Relaxed structures from a DFT study of In at the Σ7 (321)[-111] symmetric tilt grain boundary in bcc Mo

They can include metastable forms and reference structures, such as a clean host or a free molecule. Learned potentials proposed many of the starting structures, and made any amorphous part.

A periodic cell (InMo149), relaxed in r2SCAN with the first 20 atoms held:
150
Lattice="7.2764 6.8065 0 -6.3669 6.8065 0 0 0 25.7458" pbc="T T T"
Mo -0.894 1.156 0.536
Mo -4.533 7.961 0.536
Mo -1.804 7.962 0.536
Mo 0.925 7.962 0.536
Mo 3.654 7.962 0.536
Mo -1.869 3.673 0.943
Mo 0.859 3.672 0.943
Mo 3.588 3.673 0.943
Mo -0.05 10.479 0.943
Mo 2.678 10.479 0.943
Mo 0.036 1.312 23.963
Mo -3.602 8.119 23.963
Mo -0.873 8.119 23.963
Mo 1.855 8.119 23.963
Mo 4.584 8.119 23.963
Mo -2.767 5.698 24.999
Mo -0.039 5.698 24.999
Mo 2.69 5.698 24.999
Mo 5.419 5.698 24.999
Mo 1.78 12.504 24.999
Mo -5.471 5.991 2.039
Mo -2.743 5.992 2.039
Mo -0.013 5.991 2.039
Mo 2.716 5.992 2.039
Mo 5.444 5.992 2.041
Mo -0.016 1.675 2.895
Mo -3.654 8.481 2.894
Mo -0.925 8.481 2.894
Mo 1.803 8.481 2.894
Mo 4.532 8.481 2.895
Mo -3.646 4.06 3.631
Mo -0.917 4.061 3.631
Mo 1.812 4.06 3.632
Mo -1.826 10.867 3.631
Mo 0.903 10.867 3.631
Mo -4.573 6.49 4.534
Mo -1.845 6.489 4.533
Mo 0.885 6.491 4.532
Mo 3.613 6.491 4.532
Mo 6.343 6.49 4.533
Mo -1.843 2.123 5.367
Mo 0.886 2.123 5.364
Mo -2.752 8.929 5.365
Mo -0.022 8.929 5.364
Mo 2.706 8.93 5.366
Mo -2.742 4.537 6.186
Mo -0.013 4.537 6.187
Mo 2.715 4.539 6.184
Mo -0.922 11.347 6.184
Mo 1.806 11.345 6.185
Mo -0.017 0.174 7.045
Mo -3.655 6.978 7.043
Mo -0.925 6.976 7.038
Mo 1.804 6.978 7.038
Mo 4.531 6.979 7.043
Mo -0.925 2.594 7.905
Mo 1.806 2.596 7.909
Mo -1.831 9.402 7.898
Mo 0.893 9.403 7.901
Mo 3.621 9.403 7.907
Mo -4.559 5.004 8.696
Mo -1.83 5.004 8.697
Mo 0.899 5.01 8.7
Mo 3.626 5.013 8.691
Mo -0.008 11.819 8.696
Mo -2.727 7.455 9.545
Mo 0.004 7.456 9.542
Mo -5.464 7.463 9.561
Mo 2.718 7.471 9.556
Mo 5.445 7.464 9.561
Mo -2.729 3.047 10.509
Mo -0.006 3.038 10.492
Mo 2.732 3.039 10.47
Mo -0.908 9.853 10.471
Mo 1.813 9.852 10.496
Mo -3.68 5.438 11.103
Mo -0.943 5.44 11.112
Mo 1.783 5.446 11.11
Mo 4.505 5.455 11.092
Mo 0.874 12.261 11.105
Mo -1.785 7.837 12.033
Mo -0.889 1.093 12.109
Mo -4.533 7.896 12.09
Mo 0.92 7.931 12.103
Mo 3.656 7.918 12.108
Mo -2.765 5.704 13.427
Mo -0.033 5.737 13.434
Mo 5.425 5.701 13.429
Mo 2.68 5.848 13.437
Mo 1.786 12.534 13.426
In -2.737 10.028 13.546
Mo -1.79 3.175 13.793
Mo 0.775 3.223 13.779
Mo 0.148 9.963 13.815
Mo 2.743 9.993 13.78
Mo -4.54 7.703 14.894
Mo -1.807 7.652 14.942
Mo 0.916 7.67 14.945
Mo 3.65 7.682 14.939
Mo 6.361 7.652 14.916
Mo -3.634 5.159 15.771
Mo -0.912 5.165 15.779
Mo 1.826 5.162 15.794
Mo 4.549 5.154 15.789
Mo 0.926 11.967 15.777
Mo -0.005 2.77 16.513
Mo 2.728 2.769 16.538
Mo -0.908 9.581 16.54
Mo 1.824 9.577 16.531
Mo 4.55 9.582 16.515
Mo -5.44 7.139 17.404
Mo -2.708 7.138 17.415
Mo 0.021 7.133 17.43
Mo 2.746 7.139 17.427
Mo 5.477 7.131 17.417
Mo -1.806 4.692 18.252
Mo 0.921 4.696 18.252
Mo 3.657 4.694 18.264
Mo 0.021 11.499 18.255
Mo 2.746 11.499 18.254
Mo -0.901 2.271 19.07
Mo 1.828 2.27 19.064
Mo -1.81 9.076 19.076
Mo 0.917 9.076 19.073
Mo 3.65 9.073 19.073
Mo -3.628 6.631 19.921
Mo -0.899 6.627 19.932
Mo 1.83 6.627 19.934
Mo 4.561 6.627 19.929
Mo 0.922 13.438 19.926
Mo -2.716 4.195 20.796
Mo 0.013 4.191 20.795
Mo 2.741 4.193 20.796
Mo -0.894 11.001 20.798
Mo 1.834 11.001 20.795
Mo 0.913 1.781 21.579
Mo -2.727 8.589 21.576
Mo 0.005 8.589 21.578
Mo 2.734 8.589 21.579
Mo 5.462 8.588 21.576
Mo -4.547 6.113 22.437
Mo -1.819 6.112 22.435
Mo 0.91 6.112 22.44
Mo 3.639 6.112 22.439
Mo 6.368 6.112 22.439
Mo -0.919 3.731 23.406
Mo 1.811 3.731 23.407
Mo -1.828 10.538 23.408
Mo 0.902 10.538 23.409
Mo 3.63 10.538 23.409

A periodic cell (InMo149), relaxed in r2SCAN with the first 20 atoms held:
150
Lattice="7.2764 6.8065 0 -6.3669 6.8065 0 0 0 25.7458" pbc="T T T"
Mo -0.894 1.156 0.536
Mo -4.533 7.961 0.536
Mo -1.804 7.962 0.536
Mo 0.925 7.962 0.536
Mo 3.654 7.962 0.536
Mo -1.869 3.673 0.943
Mo 0.859 3.672 0.943
Mo 3.588 3.673 0.943
Mo -0.05 10.479 0.943
Mo 2.678 10.479 0.943
Mo 0.036 1.312 23.963
Mo -3.602 8.119 23.963
Mo -0.873 8.119 23.963
Mo 1.855 8.119 23.963
Mo 4.584 8.119 23.963
Mo -2.767 5.698 24.999
Mo -0.039 5.698 24.999
Mo 2.69 5.698 24.999
Mo 5.419 5.698 24.999
Mo 1.78 12.504 24.999
Mo -5.468 6.001 2.039
Mo -2.736 5.998 2.035
Mo -0.011 5.999 2.039
Mo 2.718 6 2.038
Mo 5.446 6.001 2.04
Mo -0.014 1.69 2.891
Mo -3.652 8.495 2.894
Mo -0.925 8.494 2.892
Mo 1.805 8.494 2.892
Mo 4.534 8.495 2.892
Mo -3.641 4.075 3.63
Mo -0.912 4.074 3.633
Mo 1.816 4.074 3.631
Mo -1.822 10.88 3.63
Mo 0.905 10.879 3.628
Mo -4.567 6.509 4.524
Mo -1.839 6.509 4.533
Mo 0.89 6.509 4.53
Mo 3.617 6.51 4.532
Mo 6.347 6.51 4.527
Mo -1.836 2.148 5.362
Mo 0.894 2.142 5.37
Mo -2.747 8.95 5.37
Mo -0.016 8.95 5.364
Mo 2.715 8.951 5.36
Mo -2.734 4.566 6.186
Mo -0.003 4.565 6.187
Mo 2.721 4.565 6.18
Mo -0.915 11.37 6.18
Mo 1.814 11.372 6.181
Mo -0.006 0.205 7.038
Mo -3.644 7.004 7.039
Mo -0.91 7.003 7.041
Mo 1.805 7.007 7.048
Mo 4.541 7.007 7.036
Mo -0.917 2.631 7.91
Mo 1.808 2.635 7.914
Mo -1.83 9.436 7.897
Mo 0.915 9.429 7.888
Mo 3.631 9.431 7.902
Mo -4.553 5.033 8.688
Mo -1.818 5.035 8.686
Mo 0.92 5.036 8.701
Mo 3.634 5.05 8.684
Mo 0.002 11.853 8.677
Mo -2.747 7.495 9.519
Mo 2.74 7.502 9.546
Mo -5.461 7.502 9.552
Mo -0.005 7.508 9.576
Mo 5.46 7.508 9.557
Mo -0.843 9.952 10.38
Mo -2.717 3.079 10.515
Mo 0.008 3.085 10.504
Mo 2.74 3.064 10.533
Mo 1.864 9.908 10.502
Mo -3.668 5.513 11.089
Mo -0.939 5.462 11.073
Mo 1.798 5.486 11.094
Mo 4.515 5.493 11.09
Mo 0.877 12.298 11.083
Mo -0.854 1.119 12.12
Mo -4.601 7.908 12.127
Mo 3.701 7.932 12.127
Mo 1.11 7.96 12.128
In -1.726 8.03 12.163
Mo -2.768 5.635 13.431
Mo -0.029 5.69 13.409
Mo 2.701 5.666 13.424
Mo 5.444 5.67 13.409
Mo 1.796 12.462 13.411
Mo -1.794 3.159 13.822
Mo 0.912 3.18 13.829
Mo -2.773 10.031 13.936
Mo 0.049 9.954 13.853
Mo 2.752 9.963 13.862
Mo -4.567 7.614 14.935
Mo 0.9 7.626 14.929
Mo 3.634 7.63 14.929
Mo 6.355 7.624 14.913
Mo -1.839 7.625 14.953
Mo -3.636 5.123 15.779
Mo -0.904 5.129 15.778
Mo 1.808 5.141 15.787
Mo 4.548 5.134 15.783
Mo 0.909 11.926 15.778
Mo -0.016 2.743 16.514
Mo 2.707 2.751 16.512
Mo -0.919 9.545 16.54
Mo 1.809 9.545 16.528
Mo 4.539 9.546 16.526
Mo -5.452 7.11 17.417
Mo -2.725 7.108 17.421
Mo 0.003 7.11 17.423
Mo 2.733 7.109 17.422
Mo 5.468 7.109 17.418
Mo -1.812 4.665 18.257
Mo 0.914 4.665 18.262
Mo 3.644 4.67 18.258
Mo 0.006 11.472 18.257
Mo 2.735 11.473 18.26
Mo -0.911 2.244 19.073
Mo 1.815 2.244 19.073
Mo -1.824 9.053 19.073
Mo 0.909 9.052 19.078
Mo 3.638 9.052 19.074
Mo -3.636 6.607 19.933
Mo -0.908 6.608 19.931
Mo 1.822 6.609 19.932
Mo 4.552 6.607 19.931
Mo 0.912 13.414 19.932
Mo -2.721 4.179 20.8
Mo 0.006 4.179 20.801
Mo 2.735 4.179 20.8
Mo -0.904 10.984 20.8
Mo 1.826 10.984 20.798
Mo 0.91 1.768 21.576
Mo -2.73 8.574 21.579
Mo -0.001 8.575 21.578
Mo 2.729 8.573 21.578
Mo 5.458 8.575 21.578
Mo -4.55 6.103 22.439
Mo -1.822 6.103 22.44
Mo 0.905 6.103 22.441
Mo 3.635 6.103 22.441
Mo 6.364 6.103 22.44
Mo -0.92 3.726 23.41
Mo 1.809 3.727 23.41
Mo -1.829 10.533 23.41
Mo 0.9 10.533 23.412
Mo 3.628 10.533 23.409

A periodic cell (InMo149), relaxed in r2SCAN with the first 20 atoms held:
150
Lattice="7.2764 6.8065 0 -6.3669 6.8065 0 0 0 25.7458" pbc="T T T"
Mo -0.894 1.156 0.536
Mo -4.533 7.961 0.536
Mo -1.804 7.962 0.536
Mo 0.925 7.962 0.536
Mo 3.654 7.962 0.536
Mo -1.869 3.673 0.943
Mo 0.859 3.672 0.943
Mo 3.588 3.673 0.943
Mo -0.05 10.479 0.943
Mo 2.678 10.479 0.943
Mo 0.036 1.312 23.963
Mo -3.602 8.119 23.963
Mo -0.873 8.119 23.963
Mo 1.855 8.119 23.963
Mo 4.584 8.119 23.963
Mo -2.767 5.698 24.999
Mo -0.039 5.698 24.999
Mo 2.69 5.698 24.999
Mo 5.419 5.698 24.999
Mo 1.78 12.504 24.999
Mo -5.475 6.01 2.041
Mo -2.746 6.01 2.044
Mo -0.015 6.009 2.039
Mo 2.713 6.01 2.041
Mo 5.441 6.01 2.041
Mo -0.021 1.707 2.889
Mo -3.662 8.514 2.895
Mo -0.93 8.513 2.891
Mo 1.798 8.514 2.891
Mo 4.528 8.514 2.892
Mo -3.65 4.096 3.633
Mo -0.921 4.092 3.634
Mo 1.808 4.096 3.636
Mo -1.827 10.902 3.631
Mo 0.9 10.901 3.634
Mo -4.579 6.54 4.538
Mo -1.849 6.536 4.529
Mo 0.878 6.536 4.527
Mo 3.611 6.538 4.531
Mo 6.339 6.54 4.534
Mo -1.843 2.18 5.37
Mo 0.884 2.178 5.377
Mo -2.754 8.983 5.363
Mo -0.032 8.985 5.37
Mo 2.706 8.982 5.365
Mo -2.751 4.6 6.188
Mo -0.022 4.606 6.189
Mo 2.71 4.601 6.173
Mo -0.925 11.406 6.181
Mo 1.802 11.406 6.183
Mo -3.661 7.043 7.04
Mo -0.929 7.042 7.035
Mo 1.797 7.05 7.032
Mo 4.525 7.041 7.041
Mo -0.025 0.24 7.051
Mo -0.937 2.664 7.913
Mo 1.788 2.67 7.89
Mo -1.852 9.479 7.907
Mo 0.892 9.475 7.894
Mo 3.616 9.477 7.916
Mo -4.571 5.078 8.692
Mo -1.844 5.08 8.683
Mo 0.888 5.079 8.671
Mo 3.616 5.095 8.665
Mo -0.008 11.897 8.68
Mo -2.734 7.521 9.537
Mo -0.016 7.563 9.533
Mo 5.442 7.549 9.563
Mo -5.452 7.589 9.585
Mo 2.712 7.568 9.553
Mo -2.727 3.12 10.541
Mo -0.801 9.912 10.503
Mo 1.819 9.929 10.544
Mo -0.084 3.149 10.564
In 2.773 3.141 10.778
Mo -3.697 5.527 11.074
Mo 4.482 5.524 11.065
Mo -0.975 5.566 11.073
Mo 1.724 5.662 11.063
Mo 0.844 12.348 11.071
Mo -0.918 1.102 12.134
Mo -1.814 7.916 12.114
Mo 3.67 7.935 12.132
Mo -4.6 7.818 12.234
Mo 0.934 7.935 12.152
Mo -2.743 5.595 13.398
Mo -0.021 5.589 13.388
Mo 2.706 5.604 13.398
Mo 5.433 5.61 13.397
Mo 1.797 12.384 13.394
Mo -1.782 3.101 13.86
Mo 0.937 3.086 13.881
Mo -2.689 9.896 13.895
Mo 0.026 9.91 13.869
Mo 2.775 9.896 13.851
Mo -1.805 7.564 14.917
Mo 0.92 7.572 14.921
Mo 3.646 7.566 14.915
Mo 6.38 7.559 14.916
Mo -4.527 7.551 14.95
Mo -3.625 5.079 15.773
Mo -0.895 5.087 15.768
Mo 1.831 5.086 15.772
Mo 4.558 5.088 15.77
Mo 0.919 11.885 15.778
Mo 0.007 2.693 16.516
Mo 2.737 2.695 16.53
Mo -0.904 9.5 16.525
Mo 1.823 9.5 16.523
Mo 4.555 9.499 16.52
Mo -5.433 7.067 17.42
Mo -2.702 7.067 17.423
Mo 0.022 7.068 17.418
Mo 2.75 7.068 17.415
Mo 5.479 7.07 17.413
Mo -1.797 4.628 18.254
Mo 0.929 4.629 18.253
Mo 3.658 4.632 18.253
Mo 0.019 11.436 18.254
Mo 2.749 11.435 18.255
Mo -0.899 2.213 19.072
Mo 1.83 2.214 19.071
Mo -1.808 9.02 19.073
Mo 0.921 9.02 19.071
Mo 3.649 9.019 19.07
Mo -3.623 6.579 19.929
Mo -0.894 6.58 19.928
Mo 1.832 6.581 19.928
Mo 4.561 6.581 19.928
Mo 0.922 13.387 19.928
Mo -2.713 4.157 20.797
Mo 0.016 4.157 20.799
Mo 2.744 4.157 20.798
Mo -0.894 10.964 20.797
Mo 1.835 10.963 20.797
Mo 0.917 1.748 21.576
Mo -2.721 8.555 21.576
Mo 0.008 8.555 21.576
Mo 2.736 8.556 21.576
Mo 5.464 8.555 21.575
Mo -4.547 6.091 22.441
Mo -1.818 6.091 22.441
Mo 0.91 6.091 22.441
Mo 3.639 6.092 22.44
Mo 6.368 6.091 22.44
Mo -0.915 3.72 23.411
Mo 1.813 3.72 23.411
Mo -1.825 10.527 23.411
Mo 0.904 10.527 23.412
Mo 3.632 10.527 23.412

A periodic cell (InMo149), relaxed in r2SCAN with the first 20 atoms held:
150
Lattice="7.2764 6.8065 0 -6.3669 6.8065 0 0 0 25.7458" pbc="T T T"
Mo -0.894 1.156 0.536
Mo -4.533 7.961 0.536
Mo -1.804 7.962 0.536
Mo 0.925 7.962 0.536
Mo 3.654 7.962 0.536
Mo -1.869 3.673 0.943
Mo 0.859 3.672 0.943
Mo 3.588 3.673 0.943
Mo -0.05 10.479 0.943
Mo 2.678 10.479 0.943
Mo 0.036 1.312 23.963
Mo -3.602 8.119 23.963
Mo -0.873 8.119 23.963
Mo 1.855 8.119 23.963
Mo 4.584 8.119 23.963
Mo -2.767 5.698 24.999
Mo -0.039 5.698 24.999
Mo 2.69 5.698 24.999
Mo 5.419 5.698 24.999
Mo 1.78 12.504 24.999
Mo -5.474 5.987 2.042
Mo -2.746 5.987 2.042
Mo -0.017 5.986 2.041
Mo 2.711 5.987 2.042
Mo 5.44 5.986 2.039
Mo -0.021 1.665 2.897
Mo -3.658 8.472 2.898
Mo -0.928 8.471 2.897
Mo 1.8 8.471 2.898
Mo 4.527 8.472 2.897
Mo -3.65 4.05 3.634
Mo -0.922 4.049 3.63
Mo 1.806 4.05 3.633
Mo -1.832 10.855 3.633
Mo 0.898 10.856 3.631
Mo -4.58 6.476 4.536
Mo -1.85 6.477 4.535
Mo 0.877 6.476 4.536
Mo 3.606 6.476 4.536
Mo 6.334 6.476 4.535
Mo -1.853 2.107 5.369
Mo 0.878 2.107 5.37
Mo -2.758 8.913 5.366
Mo -0.03 8.913 5.369
Mo 2.697 8.913 5.369
Mo -2.749 4.519 6.187
Mo -0.023 4.522 6.192
Mo 2.705 4.52 6.19
Mo -0.935 11.326 6.188
Mo 1.795 11.326 6.187
Mo -0.032 0.149 7.039
Mo -3.665 6.955 7.039
Mo -0.935 6.954 7.048
Mo 1.794 6.955 7.048
Mo 4.518 6.957 7.045
Mo -0.939 2.572 7.907
Mo 1.792 2.57 7.903
Mo -1.847 9.376 7.908
Mo 0.881 9.376 7.907
Mo 3.604 9.38 7.91
Mo -4.575 4.985 8.691
Mo -1.839 4.982 8.709
Mo 0.888 4.984 8.711
Mo 3.608 4.987 8.709
Mo -0.033 11.791 8.699
Mo -5.481 7.435 9.548
Mo -2.743 7.428 9.552
Mo -0.009 7.425 9.561
Mo 2.706 7.432 9.567
Mo 5.43 7.443 9.555
Mo -2.754 3.028 10.502
Mo -0.031 3.019 10.491
Mo 2.689 3.019 10.492
Mo -0.936 9.829 10.486
Mo 1.787 9.832 10.505
Mo -3.695 5.415 11.1
Mo -0.939 5.411 11.131
Mo 4.49 5.417 11.118
Mo 0.848 12.224 11.094
Mo 1.774 5.39 11.159
Mo -1.827 7.884 12.039
Mo -0.907 1.082 12.094
Mo -4.568 7.853 12.056
Mo 0.918 7.907 12.099
Mo 3.651 7.901 12.101
Mo 3.575 3.35 13.28
Mo -2.799 5.662 13.405
Mo 5.439 5.734 13.435
Mo 1.765 12.504 13.417
Mo -0.062 5.79 13.468
Mo 2.681 5.796 13.463
Mo 0.916 3.237 13.634
Mo -1.779 3.201 13.743
Mo 0.06 9.985 13.732
Mo 2.752 9.976 13.721
In -1.787 7.832 14.834
Mo -4.601 7.687 14.867
Mo 3.683 7.707 14.936
Mo 6.4 7.705 14.909
Mo 1.022 7.718 14.961
Mo -3.624 5.183 15.77
Mo -0.899 5.162 15.783
Mo 1.842 5.17 15.78
Mo 4.567 5.171 15.772
Mo 0.93 11.982 15.774
Mo 0.014 2.802 16.498
Mo 2.749 2.779 16.464
Mo 1.856 9.617 16.533
Mo 4.556 9.6 16.509
Mo -0.843 9.655 16.608
Mo -2.719 7.145 17.447
Mo 2.771 7.146 17.43
Mo -5.43 7.155 17.398
Mo 0.018 7.16 17.401
Mo 5.496 7.157 17.412
Mo 0.945 4.7 18.239
Mo -1.794 4.701 18.254
Mo 3.663 4.715 18.251
Mo 0.033 11.526 18.262
Mo 2.752 11.514 18.254
Mo -0.889 2.288 19.059
Mo 1.835 2.291 19.054
Mo -1.802 9.092 19.074
Mo 0.94 9.086 19.086
Mo 3.66 9.086 19.072
Mo -3.615 6.642 19.922
Mo -0.885 6.636 19.929
Mo 1.831 6.641 19.918
Mo 4.571 6.639 19.929
Mo 0.935 13.457 19.926
Mo -2.708 4.204 20.79
Mo 0.023 4.202 20.79
Mo 2.747 4.2 20.79
Mo -0.888 11.01 20.794
Mo 1.842 11.012 20.793
Mo 0.92 1.785 21.569
Mo -2.722 8.597 21.569
Mo 0.01 8.595 21.576
Mo 2.743 8.595 21.579
Mo 5.469 8.598 21.578
Mo -4.542 6.117 22.44
Mo -1.814 6.119 22.43
Mo 0.917 6.116 22.435
Mo 3.643 6.118 22.433
Mo 6.372 6.117 22.438
Mo -0.915 3.735 23.399
Mo 1.814 3.734 23.405
Mo -1.825 10.54 23.405
Mo 0.902 10.54 23.406
Mo 3.632 10.543 23.405

A periodic cell (InMo149), relaxed in r2SCAN with the first 20 atoms held:
150
Lattice="7.2764 6.8065 0 -6.3669 6.8065 0 0 0 25.7458" pbc="T T T"
Mo -0.894 1.156 0.536
Mo -4.533 7.961 0.536
Mo -1.804 7.962 0.536
Mo 0.925 7.962 0.536
Mo 3.654 7.962 0.536
Mo -1.869 3.673 0.943
Mo 0.859 3.672 0.943
Mo 3.588 3.673 0.943
Mo -0.05 10.479 0.943
Mo 2.678 10.479 0.943
Mo 0.036 1.312 23.963
Mo -3.602 8.119 23.963
Mo -0.873 8.119 23.963
Mo 1.855 8.119 23.963
Mo 4.584 8.119 23.963
Mo -2.767 5.698 24.999
Mo -0.039 5.698 24.999
Mo 2.69 5.698 24.999
Mo 5.419 5.698 24.999
Mo 1.78 12.504 24.999
Mo -5.475 6.004 2.041
Mo -2.747 6.004 2.041
Mo -0.019 6.006 2.041
Mo 2.711 6.005 2.041
Mo 5.439 6.004 2.041
Mo -0.024 1.695 2.894
Mo -3.661 8.503 2.891
Mo -0.934 8.503 2.893
Mo 1.796 8.504 2.892
Mo 4.524 8.502 2.893
Mo -3.654 4.082 3.632
Mo -0.923 4.082 3.632
Mo 1.806 4.082 3.627
Mo -1.833 10.889 3.631
Mo 0.895 10.889 3.632
Mo -4.584 6.518 4.532
Mo -1.855 6.522 4.53
Mo 0.874 6.521 4.529
Mo 3.603 6.521 4.531
Mo 6.332 6.52 4.532
Mo -1.854 2.155 5.367
Mo 0.876 2.155 5.364
Mo -2.763 8.963 5.367
Mo -0.032 8.965 5.366
Mo 2.694 8.965 5.368
Mo -2.757 4.576 6.181
Mo -0.026 4.575 6.173
Mo 2.706 4.576 6.181
Mo -0.934 11.383 6.18
Mo 1.792 11.384 6.187
Mo -0.031 0.214 7.044
Mo -3.668 7.02 7.039
Mo -0.94 7.022 7.037
Mo 1.792 7.026 7.038
Mo 4.519 7.018 7.04
Mo -0.944 2.642 7.909
Mo 1.786 2.642 7.906
Mo 3.604 9.447 7.916
Mo -1.849 9.454 7.908
Mo 0.872 9.453 7.915
Mo -4.569 5.05 8.687
Mo -1.841 5.057 8.68
Mo 0.875 5.052 8.652
Mo 3.62 5.053 8.684
Mo -0.031 11.858 8.703
Mo -2.751 7.529 9.544
Mo -0.026 7.537 9.549
Mo 2.695 7.525 9.546
Mo -5.482 7.521 9.551
Mo 5.433 7.518 9.557
Mo -2.74 3.089 10.53
Mo -0.017 3.087 10.527
Mo 2.714 3.086 10.496
Mo 1.803 9.9 10.541
Mo -0.925 9.903 10.551
Mo 1.692 5.523 10.986
Mo -3.682 5.51 11.074
Mo -0.977 5.508 11.062
Mo 4.468 5.521 11.079
Mo 0.864 12.325 11.074
Mo -0.879 1.13 12.122
Mo -4.538 7.92 12.107
Mo -1.798 7.921 12.12
Mo 0.938 7.917 12.137
Mo 3.696 7.96 12.136
Mo -0.076 5.638 13.395
In 2.744 5.565 13.399
Mo 5.529 5.634 13.385
Mo -2.757 5.656 13.404
Mo 1.827 12.445 13.397
Mo -1.748 3.133 13.825
Mo 0.958 3.153 13.831
Mo -2.599 9.801 13.811
Mo 0.078 9.926 13.839
Mo 2.799 9.941 13.841
Mo -4.534 7.609 14.922
Mo -1.788 7.598 14.929
Mo 0.95 7.582 14.905
Mo 6.405 7.614 14.915
Mo 3.713 7.658 14.936
Mo 4.556 5.121 15.742
Mo -3.612 5.113 15.774
Mo -0.899 5.103 15.785
Mo 0.936 11.913 15.772
Mo 1.798 5.109 15.857
Mo 0.004 2.72 16.518
Mo 2.741 2.722 16.531
Mo -0.885 9.522 16.514
Mo 1.831 9.532 16.523
Mo 4.558 9.527 16.531
Mo -5.43 7.09 17.417
Mo -2.704 7.099 17.423
Mo 0.027 7.104 17.419
Mo 2.76 7.093 17.428
Mo 5.492 7.089 17.42
Mo 0.019 11.46 18.24
Mo -1.792 4.658 18.259
Mo 0.93 4.65 18.278
Mo 3.673 4.651 18.255
Mo 2.754 11.457 18.253
Mo -0.896 2.234 19.07
Mo 1.834 2.236 19.071
Mo -1.802 9.044 19.072
Mo 0.924 9.039 19.072
Mo 3.654 9.039 19.07
Mo -3.622 6.6 19.93
Mo -0.894 6.597 19.929
Mo 1.84 6.599 19.928
Mo 4.569 6.596 19.928
Mo 0.928 13.403 19.928
Mo -2.714 4.17 20.8
Mo 0.017 4.17 20.807
Mo 2.749 4.169 20.797
Mo -0.89 10.976 20.798
Mo 1.836 10.978 20.796
Mo 0.918 1.759 21.578
Mo -2.72 8.567 21.575
Mo 0.01 8.567 21.577
Mo 2.738 8.567 21.577
Mo 5.466 8.565 21.577
Mo -4.545 6.098 22.441
Mo -1.818 6.099 22.442
Mo 0.912 6.099 22.441
Mo 3.64 6.097 22.44
Mo 6.369 6.099 22.441
Mo -0.913 3.723 23.409
Mo 1.816 3.724 23.415
Mo -1.824 10.53 23.411
Mo 0.904 10.531 23.411
Mo 3.632 10.529 23.409
